Task: estimate the DFT (r2SCAN) result for Ba$_2$SnP$_2$ (Immm, orthorhombic).
Answer: volume per atom 28.7 Å3/atom